Computed values

Formula & System & Theory & Remark & Result \\
\hline
loss of one F atom from adsorbed SiHF to the Co/Si-terminated CoSi$_2$(110) surface, leaving SiH* and F* & - & harmonic transition-state theory on optB88-vdW//rev-vdW-DF2 & the same calculation in rev-vdW-DF2 missed its lab check on barriers & 200 °C forward rate constant, log10(k/s⁻¹) 5.3; 300 °C forward rate constant, log10(k/s⁻¹) 6.6; 400 °C forward rate constant, log10(k/s⁻¹) 7.4; log10 of the reverse reaction rate per site in s⁻¹ at unit coverages and 300 °C 5.6 \\
CH$_3$N* → CH$_3$* + N* on the Sc/Si-terminated ScSi(010) surface (lattice constants c < a < b) & - & harmonic transition-state theory on RPBE//rev-vdW-DF2 & - & 200 °C forward rate constant, log10(k/s⁻¹) -1.3; 300 °C forward rate constant, log10(k/s⁻¹) 1.4; 400 °C forward rate constant, log10(k/s⁻¹) 3.3; log10 of the reverse reaction rate per site in s⁻¹ at unit coverages and 300 °C -4.6 \\
loss of one H atom from adsorbed N(CH$_3$)$_3$ to the Al/Ru-terminated RuAl(110) surface, leaving CH$_3$N(CH$_2$)CH$_3$* and H* & - & harmonic transition-state theory on rev-vdW-DF2 & this method missed its lab check on barriers & 200 °C forward rate constant, log10(k/s⁻¹) 7.7; 300 °C forward rate constant, log10(k/s⁻¹) 8.6; 400 °C forward rate constant, log10(k/s⁻¹) 9.2; log10 of the reverse reaction rate per site in s⁻¹ at unit coverages and 300 °C 5.2; log₁₀ of the surface reaction probability per collision from the gas phase at 300 °C -0.1 \\
the reaction Rh(acac)(cod)* → Rh(cyclo[CH2CH2CHCHCH2CHCHCH])(acac)* + H* on Rh(111) precovered with 23.5 B per nm² & 1.57 nm² cell, acac: acetylacetonate, cod: 1,5-cyclooctadiene & harmonic transition-state theory on optB88-vdW//rev-vdW-DF2 & the same calculation in rev-vdW-DF2 missed its lab check on clean surfaces' barriers; the surface itself rearranges; an adsorbed state may be short-lived; the layer has a lower arrangement that the search missed; the search may have missed a lower arrangement of the layer; may be too fast, as any rise to the separated fragments isn't counted & 200 °C forward rate constant, log10(k/s⁻¹) -4.9; 300 °C forward rate constant, log10(k/s⁻¹) -1.8; 400 °C forward rate constant, log10(k/s⁻¹) 0.4 \\
reaction Zr(C2H5)CpCl2* + H* → ZrCpCl2* + C2H6* on Al-terminated D023-ZrAl3(110) & - & harmonic transition-state theory on rev-vdW-DF2 & this method missed its lab check on barriers; a bond is so stretched that an adsorbate may be little more than its pieces; the barrier may be far too high, as the path may not begin at the reactant's lowest pose; the path may not begin at the reactant's pose & log₁₀(k$_1$/s⁻¹), forward step, per site with θ = 1 for each adsorbed reactant, T = 200 °C 5.2; log₁₀(k$_1$/s⁻¹), forward step, per site with θ = 1 for each adsorbed reactant, T = 300 °C 6.5; log₁₀(k$_1$/s⁻¹), forward step, per site with θ = 1 for each adsorbed reactant, T = 400 °C 7.5 \\
the reaction PH2* → PH* + H* on Al-terminated Ni2Al3(10-11) & - & harmonic transition-state theory on r2SCAN+rVV10//rev-vdW-DF2 & the same calculation in rev-vdW-DF2 missed its lab check on barriers & 200 °C forward rate constant, log10(k/s⁻¹) 3.9; 300 °C forward rate constant, log10(k/s⁻¹) 5.6; 400 °C forward rate constant, log10(k/s⁻¹) 6.7; log10 of the reverse reaction rate per site in s⁻¹ at unit coverages and 300 °C 0.6 \\
bond-breaking step CH$_3$CH$_2$I* → CH$_3$CHI* + H* on iodine-precovered molybdenum (110), 5.3 I nm⁻² & 1.12 nm² cell & harmonic transition-state theory on r2SCAN+rVV10//rev-vdW-DF2 & the same calculation in rev-vdW-DF2 missed its lab check on clean surfaces' barriers; the barrier may be too high, as the path starts above the reactants' lowest state; the layer rearranges into a higher form than its reference, and a lower one may exist & 200 °C forward rate constant, log10(k/s⁻¹) 0.6; 300 °C forward rate constant, log10(k/s⁻¹) 2.7; 400 °C forward rate constant, log10(k/s⁻¹) 4.1; log₁₀ of the reaction probability per gas-surface collision at 300 °C, without blocking by the layer -6.2 \\
reaction Ti(CH3)2(NH3)Cp2* → Ti(CH3)(NH3)Cp2* + CH3* on N/Ti-terminated TiN(100) & - & harmonic transition-state theory on rev-vdW-DF2 & this method missed its lab check on barriers & 200 °C forward rate constant, log10(k/s⁻¹) 7.3; 300 °C forward rate constant, log10(k/s⁻¹) 8.4; 400 °C forward rate constant, log10(k/s⁻¹) 9.2; log10 of the reverse reaction rate per site in s⁻¹ at unit coverages and 300 °C 5.9 \\
Al(CH$_3$)ClI* dissociating to Al(CH$_3$)I* + Cl* on Al/Cu-terminated η2-CuAl(001) (b < c < a) & - & harmonic transition-state theory on optB88-vdW//rev-vdW-DF2 & the same calculation in rev-vdW-DF2 missed its lab check on barriers & 200 °C forward rate constant, log10(k/s⁻¹) 9.4; 300 °C forward rate constant, log10(k/s⁻¹) 10.0; 400 °C forward rate constant, log10(k/s⁻¹) 10.5; log10 of the reverse reaction rate per site in s⁻¹ at unit coverages and 300 °C 10.6; log₁₀ of the surface reaction probability per collision from the gas phase at 300 °C 0.0 \\
reaction AlH(CH$_3$)$_2$* → AlH(CH$_3$)* + CH$_3$* on Al-terminated θ-CuAl$_2$(001) precovered with 2.2 dmap per nm² & 1.83 nm² cell, dmap: 1-dimethylamino-2-propoxide & harmonic transition-state theory on r2SCAN+rVV10//rev-vdW-DF2 & the same calculation in rev-vdW-DF2 missed its lab check on clean surfaces' barriers; the layer rearranges into a higher form than its reference, and a lower one may exist; the surface itself rearranges & 200 °C forward rate constant, log10(k/s⁻¹) 5.4; 300 °C forward rate constant, log10(k/s⁻¹) 6.8; 400 °C forward rate constant, log10(k/s⁻¹) 7.8 \\
reaction NiCp2* → Ni(Cp)* + (Cp)* on Ni/Si-terminated NiSi(111) precovered with 2.6 H per nm² & 1.54 nm² cell & harmonic transition-state theory on rev-vdW-DF2 & this method missed its lab check on clean surfaces' barriers; DFT didn't follow the whole path; may be too fast, as any rise to the separated fragments isn't counted & 200 °C forward rate constant, log10(k/s⁻¹) -2.3; 300 °C forward rate constant, log10(k/s⁻¹) 0.5; 400 °C forward rate constant, log10(k/s⁻¹) 2.5 \\
Cl loss from adsorbed CoCl$_2$ to give CoCl* and Cl* on the Al/Co termination of CoAl(110) after preadsorption of 5.5 C$_2$H$_5$/nm² & 0.91 nm² cell & harmonic transition-state theory on rev-vdW-DF2 & this method missed its lab check on clean surfaces' barriers; the layer rearranges into a higher form than its reference, and a lower one may exist; the saddle has no imaginary mode on a rigid slab; the search may have missed a lower arrangement of the layer & 200 °C forward rate constant, log10(k/s⁻¹) 12.1; 300 °C forward rate constant, log10(k/s⁻¹) 12.2; 400 °C forward rate constant, log10(k/s⁻¹) 12.2 \\
CH$_3$CH(CH$_3$)OH* → CH$_3$C(CH$_3$)OH* + H* step on an Ir(111) slab with 2.5 Me-amd per nm² already adsorbed & 1.61 nm² cell, Me-amd: N,N'-dimethylacetamidinate & harmonic transition-state theory on r2SCAN+rVV10//rev-vdW-DF2 & the same calculation in rev-vdW-DF2 missed its lab check on clean surfaces' barriers; may be too fast, as any rise to the separated fragments isn't counted & 200 °C forward rate constant, log10(k/s⁻¹) 3.9; 300 °C forward rate constant, log10(k/s⁻¹) 5.3; 400 °C forward rate constant, log10(k/s⁻¹) 6.3 \\
the reaction cyclo[C(CH3)(SiCl)CHCHCHCH]* → (MeCp)* + SiCl* on Si-terminated HfSi(210) (axes b < c < a) & - & harmonic transition-state theory on r2SCAN+rVV10//rev-vdW-DF2 & the same calculation in rev-vdW-DF2 missed its lab check on barriers; a lower path, on which other bonds change too, may exist & 200 °C forward rate constant, log10(k/s⁻¹) 5.1; 300 °C forward rate constant, log10(k/s⁻¹) 6.5; 400 °C forward rate constant, log10(k/s⁻¹) 7.5; log10 of the reverse reaction rate per site in s⁻¹ at unit coverages and 300 °C 4.2 \\
elementary step SiI$_2$OH* → SiI$_2$* + OH* over the Si termination of hexagonal MoSi$_2$(10$\bar{1}$1) & - & harmonic transition-state theory on optB88-vdW//rev-vdW-DF2 & the same calculation in rev-vdW-DF2 missed its lab check on barriers & 200 °C forward rate constant, log10(k/s⁻¹) 11.9; 300 °C forward rate constant, log10(k/s⁻¹) 12.1; 400 °C forward rate constant, log10(k/s⁻¹) 12.2 \\
*CH$_2$CHC + *O → *CHCHC + *OH on Pt(111) & - & harmonic transition-state theory on optB88-vdW//rev-vdW-DF2 & the same calculation in rev-vdW-DF2 missed its lab check on barriers & log₁₀(k$_1$/s⁻¹), forward step, per site with θ = 1 for each adsorbed reactant, T = 200 °C -0.8; log₁₀(k$_1$/s⁻¹), forward step, per site with θ = 1 for each adsorbed reactant, T = 300 °C 1.6; log₁₀(k$_1$/s⁻¹), forward step, per site with θ = 1 for each adsorbed reactant, T = 400 °C 3.3; log10 of the reverse reaction rate per site in s⁻¹ at unit coverages and 300 °C 5.1 \\
reaction HfHCpCl* → HfH(Cp)* + Cl* on Hf/N-terminated HfN(100) & - & harmonic transition-state theory on rev-vdW-DF2 & this method missed its lab check on barriers & 200 °C forward rate constant, log10(k/s⁻¹) 3.1; 300 °C forward rate constant, log10(k/s⁻¹) 4.8; 400 °C forward rate constant, log10(k/s⁻¹) 6.0; log10 of the reverse reaction rate per site in s⁻¹ at unit coverages and 300 °C 8.9 \\
H loss from adsorbed SiH$_2$Cl$_2$ to give SiHCl$_2$* and H* on the Co/Si termination of CoSi(100) after preadsorption of 3.4 CO/nm² & 1.17 nm² cell & harmonic transition-state theory on optB88-vdW//rev-vdW-DF2 & the same calculation in rev-vdW-DF2 missed its lab check on clean surfaces' barriers & 200 °C forward rate constant, log10(k/s⁻¹) 10.2; 300 °C forward rate constant, log10(k/s⁻¹) 10.7; 400 °C forward rate constant, log10(k/s⁻¹) 11.1; log10 of the reverse reaction rate per site in s⁻¹ at unit coverages and 300 °C 12.3; log₁₀ of the reaction probability per gas-surface collision at 300 °C, without blocking by the layer 0.0 \\
reaction (EtCp)* → cyclo[C(CHCH3)CHCHCHCH]* + H* on Al-terminated NiAl(100) & - & harmonic transition-state theory on optB88-vdW//rev-vdW-DF2 & the same calculation in rev-vdW-DF2 missed its lab check on barriers & 200 °C forward rate constant, log10(k/s⁻¹) 6.4; 300 °C forward rate constant, log10(k/s⁻¹) 7.5; 400 °C forward rate constant, log10(k/s⁻¹) 8.4; log10 of the reverse reaction rate per site in s⁻¹ at unit coverages and 300 °C 4.0 \\
the reaction Al(C2H5)(Cp)* → Al(C2H5)* + (Cp)* on Al/Ir-terminated IrAl(110) & - & harmonic transition-state theory on optB88-vdW//rev-vdW-DF2 & the same calculation in rev-vdW-DF2 missed its lab check on barriers; an adsorbate's ring lies on the surface, and has nearly left its metal; the barrier may be too low, as DFT didn't follow the whole path & 200 °C forward rate constant, log10(k/s⁻¹) 0.7; 300 °C forward rate constant, log10(k/s⁻¹) 3.0; 400 °C forward rate constant, log10(k/s⁻¹) 4.5 \\
the reaction SiH3Cl* → SiH3* + Cl* on Si-terminated NbSi2(10-12) precovered with 5.2 I per nm² & 1.53 nm² cell & harmonic transition-state theory on rev-vdW-DF2 & this method missed its lab check on clean surfaces' barriers; the saddle has no imaginary mode on a rigid slab; the surface itself rearranges; the layer rearranges into a higher form than its reference, and a lower one may exist & 200 °C forward rate constant, log10(k/s⁻¹) 8.3; 300 °C forward rate constant, log10(k/s⁻¹) 8.7; 400 °C forward rate constant, log10(k/s⁻¹) 9.0; log₁₀ of the reaction probability per gas-surface collision at 300 °C, without blocking by the layer -2.9 \\
Ta(CH$_3$)$_3$Cl$_2$* → Ta(CH$_3$)$_2$Cl$_2$* + CH$_3$* on H-precovered, Si-terminated TaSi$_2$(10$\bar{1}$2) (13.8 H/nm²) & 1.53 nm² cell & harmonic transition-state theory on rev-vdW-DF2 & this method missed its lab check on clean surfaces' barriers; the surface itself rearranges; may be too fast, as any rise to the separated fragments isn't counted & 200 °C forward rate constant, log10(k/s⁻¹) 1.4; 300 °C forward rate constant, log10(k/s⁻¹) 3.1; 400 °C forward rate constant, log10(k/s⁻¹) 4.3; log₁₀ of the reaction probability per gas-surface collision at 300 °C, without blocking by the layer -9.7 \\
the reaction Ru(cymene)(chd)* → Ru(cymene)* + chd* on Ru(10-15) precovered with 11.8 H per nm² & 1.69 nm² cell, chd: 1,3-cyclohexadiene, cymene: p-cymene & harmonic transition-state theory on r2SCAN+rVV10//rev-vdW-DF2 & the same calculation in rev-vdW-DF2 missed its lab check on clean surfaces' barriers; an adsorbate's ring lies on the surface, and has nearly left its metal; an adsorbed state may be short-lived; it may split as it lands; the barrier may be far too high, as the path may not begin at the reactant's lowest pose; may be too fast, as any rise to the separated fragments isn't counted & 200 °C forward rate constant, log10(k/s⁻¹) 10.3; 300 °C forward rate constant, log10(k/s⁻¹) 10.9; 400 °C forward rate constant, log10(k/s⁻¹) 11.3 \\
elementary step TaF$_5$* → TaF$_4$* + F* on Al$_3$Ta(110) (Al termination) with C$_2$H$_5$ pre-adsorbed at 2.9 per nm² & 1.4 nm² cell & harmonic transition-state theory on optB88-vdW//rev-vdW-DF2 & the same calculation in rev-vdW-DF2 missed its lab check on clean surfaces' barriers & 200 °C forward rate constant, log10(k/s⁻¹) 12.1; 300 °C forward rate constant, log10(k/s⁻¹) 12.2; 400 °C forward rate constant, log10(k/s⁻¹) 12.3; log10 of the reverse reaction rate per site in s⁻¹ at unit coverages and 300 °C 10.5; log₁₀ of the reaction probability per gas-surface collision at 300 °C, without blocking by the layer 0.0 \\